{"compound": "B4 MgS", "method": "DFT-r2SCAN", "shear modulus [GPa]": 21, "Young's modulus [GPa]": 56}
{"compound": "orthorhombic CdF₂·2H₂O", "space_group": "C222₁", "method": "r2SCAN+D4", "shear modulus [GPa]": 19, "Young's modulus [GPa]": 50}
{"compound": "Ag3Bi4O12", "space_group": "Im-3", "method": "DFT-r2SCAN", "shear modulus [GPa]": 51, "Young's modulus [GPa]": 135}
{"compound": "monoclinic BiAlTe₃", "space_group": "P2₁/m", "method": "r2SCAN+rVV10", "shear modulus [GPa]": 11, "Young's modulus [GPa]": 28}
{"compound": "tetragonal CsBa₄O₄", "space_group": "I4/m", "method": "DFT-r2SCAN", "shear modulus [GPa]": 23, "Young's modulus [GPa]": 59}
{"compound": "orthorhombic SrSm₃Si₄", "space_group": "Cmcm", "method": "DFT-r2SCAN", "shear modulus [GPa]": 52, "Young's modulus [GPa]": 127}
{"compound": "hexagonal Tc₃C", "space_group": "P6̄m2", "method": "DFT-PBEsol", "shear modulus [GPa]": 194, "Young's modulus [GPa]": 493}
{"compound": "triclinic Fe₇Si₃O₁₀(OH)₈", "space_group": "P1", "method": "r2SCAN+U+rVV10", "shear modulus [GPa]": 30, "Young's modulus [GPa]": 80}
{"compound": "trigonal Ba₂Sr₆YbS₉", "space_group": "P3̄1m", "method": "r2SCAN+rVV10", "shear modulus [GPa]": 34, "Young's modulus [GPa]": 85}
{"compound": "monoclinic Cr₃Ir₂Au₂", "space_group": "P2/m", "method": "DFT-r2SCAN", "shear modulus [GPa]": 76, "Young's modulus [GPa]": 199}
{"compound": "rhombohedral GeP₃", "space_group": "R3̄m", "method": "r2SCAN+rVV10", "shear modulus [GPa]": 41, "Young's modulus [GPa]": 99}
{"compound": "orthorhombic ScPt₄Al", "space_group": "Cmcm", "method": "DFT-r2SCAN", "shear modulus [GPa]": 70, "Young's modulus [GPa]": 189}
{"compound": "rhombohedral InAl₄", "space_group": "R3̄m", "method": "DFT-r2SCAN", "shear modulus [GPa]": 17, "Young's modulus [GPa]": 47}
{"compound": "LiGeO2F", "space_group": "P21/m", "method": "r2SCAN+rVV10", "shear modulus [GPa]": 100, "Young's modulus [GPa]": 249}
{"compound": "trigonal LiScTe₂", "space_group": "P3̄m1", "method": "DFT-r2SCAN", "shear modulus [GPa]": 25, "Young's modulus [GPa]": 62}
{"compound": "MgTa2B6", "space_group": "R-3m", "method": "DFT-r2SCAN", "shear modulus [GPa]": 249, "Young's modulus [GPa]": 570}